First-principles data

* Rb₂PtTe₂ [Immm]: DFT-r2SCAN mass per unit volume 5.83 g/cc, energy relative to the most stable decomposition products -50 meV/atom, cohesive energy 3.31 eV atom⁻¹
* vulcanite (copper monotelluride): DFT-PBEsol mass per unit volume 7.21 g/cc, electronic density of states at the Fermi level N(E_F) 0.36 per eV per atom; vs experiment: density 7.09 g/cm³ (orthorhombic, 298 K)
* KH2PO4 [Cc]: DFT-r2SCAN mass per unit volume 2.33 g/cc, energy relative to the most stable decomposition products -22 meV/atom, cohesive energy 4.50 eV atom⁻¹; vs experiment: KH2PO4 (I-42d): density 2.34 g/cm³ (single crystal)
* CuCoF₆ [P2₁/c]: r2SCAN+U mass per unit volume 4.27 g/cc
* calcium superoxide (Ca(O₂)₂) [P4/mmm]: DFT-r2SCAN mass per unit volume 2.61 g/cc, energy relative to the most stable decomposition products 106 meV/atom
* BaRh₄B₄ [P4₂/n]: DFT-PBE mass per unit volume 8.19 g/cc, cohesive energy 5.94 eV atom⁻¹, electronic density of states at the Fermi level N(E_F) 0.55 per eV per atom
* lithium cobalt phosphate (LiCoPO₄) [Cc]: r2SCAN+U mass per unit volume 3.16 g/cc
* Au₂PS₂ [C2/m]: r2SCAN+rVV10 mass per unit volume 7.41 g/cc, cohesive energy 3.57 eV atom⁻¹
* thallium(III) chloride (TlCl₃) [C2/m]: r2SCAN+rVV10 mass per unit volume 4.66 g/cc, energy relative to the most stable decomposition products -76 meV/atom, cohesive energy 2.51 eV atom⁻¹; vs experiment: density 4.7 g/cm³ (298 K), cohesive energy 2.23 eV per atom (heats of formation)
* AsTeCl [P6₃mc]: r2SCAN+D4 mass per unit volume 4.87 g/cc, energy relative to the most stable decomposition products 3 meV/atom
* GdAgCuI₅ [P1̄]: DFT-r2SCAN mass per unit volume 5.37 g/cc, energy relative to the most stable decomposition products 24 meV/atom, cohesive energy 3.05 eV atom⁻¹
* BaMnFeAs2 [I-4m2]: DFT-r2SCAN mass per unit volume 5.90 g/cc, energy relative to the most stable decomposition products 52 meV/atom, cohesive energy 3.92 eV atom⁻¹, electronic density of states at the Fermi level N(E_F) 0.43 per eV per atom
* NaLuCr₂O₈ [I4̄]: DFT-r2SCAN mass per unit volume 5.13 g/cc, energy relative to the most stable decomposition products -2 meV/atom, cohesive energy 5.26 eV atom⁻¹
* scheelite LiDyF₄: DFT-r2SCAN mass per unit volume 5.73 g/cc, energy relative to the most stable decomposition products -8 meV/atom
* FeBe [P4/mmm]: DFT-PBE mass per unit volume 5.85 g/cc, energy relative to the most stable decomposition products 63 meV/atom, cohesive energy 4.47 eV atom⁻¹, electronic density of states at the Fermi level N(E_F) 0.90 per eV per atom
* WC-type VN [P-6m2]: DFT-r2SCAN mass per unit volume 6.36 g/cc, energy relative to the most stable decomposition products -188 meV/atom, cohesive energy 6.09 eV atom⁻¹, electronic density of states at the Fermi level N(E_F) 0.10 per eV per atom; vs experiment: VN (NaCl type, Fm-3m): density 6.102 g/cm³ (X-ray density); VN (rock-salt, Fm-3m): cohesive energy 6.25 eV per atom
* RuIr₃ [I4/mmm]: DFT-r2SCAN mass per unit volume 20.07 g/cc, cohesive energy 6.95 eV atom⁻¹, electronic density of states at the Fermi level N(E_F) 0.83 per eV per atom
* Rb2VRh3As4 [P42/mcm]: r2SCAN+rVV10 mass per unit volume 6.11 g/cc, energy relative to the most stable decomposition products 55 meV/atom, cohesive energy 4.25 eV atom⁻¹, electronic density of states at the Fermi level N(E_F) 0.28 per eV per atom
* AcVO₄ [I4₁/amd]: DFT-r2SCAN mass per unit volume 5.79 g/cc, cohesive energy 6.54 eV atom⁻¹
* monoclinic lanthanum niobate: DFT-r2SCAN mass per unit volume 5.85 g/cc, energy relative to the most stable decomposition products -84 meV/atom, cohesive energy 7.05 eV atom⁻¹; vs experiment: density 5.906 g/cm³ (monoclinic, powder, X-ray density, XRD unit cell)
* GdMg₂Ag [Fm3̄m]: DFT-r2SCAN mass per unit volume 5.92 g/cc, energy relative to the most stable decomposition products 131 meV/atom, cohesive energy 2.64 eV atom⁻¹, electronic density of states at the Fermi level N(E_F) 0.39 per eV per atom
* CaPtO3 [Cmcm]: r2SCAN+rVV10 mass per unit volume 8.32 g/cc, energy relative to the most stable decomposition products -36 meV/atom, cohesive energy 5.23 eV atom⁻¹
* SrTiN2 [P4/nmm]: DFT-r2SCAN mass per unit volume 4.65 g/cc, energy relative to the most stable decomposition products -131 meV/atom
* AgTcO(PO₄) [Pna2₁]: DFT-r2SCAN mass per unit volume 5.25 g/cc, cohesive energy 4.98 eV atom⁻¹